[r2SCAN+rVV10 with HSE06 band edges] tetragonal ordered Mg0.5Cd0.5Se [P-4m2], V_Mg, at the allowed chemical potentials that minimize its formation energy: formation energy ΔEf with the Fermi level at the center of the bandgap = 1.79 eV
[HSE06] monoclinic ordered Hf0.5Zr0.5O2 [Pc], W_Hf-H_i associate, ordered alloy: (0/−1) acceptor level above the valence band = 4.13 eV, (0/−1) acceptor level below the conduction band = 1.46 eV, (−1/−2) double acceptor level above the valence band = 4.61 eV, (−1/−2) double acceptor level below the conduction band = 0.97 eV
[r2SCAN with HSE06 band edges] olivine-type Mg2GeS4, S_i, at the allowed chemical potentials that minimize its formation energy: defect formation energy ΔHD,q (q = -2, EF = EV) = 7.74 eV
[r2SCAN] monoclinic Ba2Nb6O15(TeO3)2 [C2/m], (20-1) surface plane, terminated by a half-occupied layer of O over O, from the bulk band edges: conduction band minimum below the vacuum level = 4.97 eV